Simulation summary

At the r²SCAN+rVV10 level, a Pca2_1 HfO2 (111) slab in vacuum (5 cation layers) (polar axis c, with 1 × (F⁻ added on the positive face and H⁺ added on the negative face) per 45 Å² cell) (remark: not checked against measurements) shows a mean bond length of O bound to 2 cations (at the polarization's negative face) of 2.00 Å, a mean Bader charge of O bound to 2 cations (at the polarization's negative face) of -1.28 e, a mean bond length of O bound to 3 cations (at the polarization's negative face) of 2.14 Å, a mean Bader charge of O bound to 3 cations (at the polarization's negative face) of -1.33 e, a mean bond length of O bound to 4 cations (at the polarization's negative face) of 2.17 Å and a mean Bader charge of O bound to 4 cations (at the polarization's negative face) of -1.33 e. According to B2GP-PLYP-D3(BJ)//ωB97X-D3(BJ), the gas-phase dissociative electron attachment e⁻ + Hacac → CH3C(O)CHC(CH2)OH + H⁻ (parent molecule: acetylacetone (enol)) (remark: not checked against measurements) has a thermochemical threshold energy at 0 K of 3.35 eV.